DFT results

1. Sc2MnAgC (space group P4/mmm, No. 123): SOGGA (remark: not the ground state) density of states within about 0.2 eV of the Fermi level 0.900 states/eV per atom, spin polarisation near the Fermi level -49.72 %, largest spin moment on one atom 1.681 μB, magnetocrystalline anisotropy per volume (positive for an easy axis) -0.988 MJ/m³, orbital moment of the most magnetic element 0.021 μB